Calculated properties

Task: estimate the DFT (PBEsol) result for Ti substituting for Y in LiYS2 [R-3m] (14.3% Ti).
Answer: calculated largest energy gap near the Fermi level 1.379 eV and calculated gap between the highest occupied and lowest unoccupied levels 0.000 eV

Q: What does DFT (PBE) give for a neutral Ge-on-Si antisite (site 2 of 5) in GeSi5N8 [Pm] (28-atom cell)?
A: The calculated largest energy gap near the Fermi level is 3.889 eV and the calculated gap between the highest occupied and lowest unoccupied levels is 3.889 eV.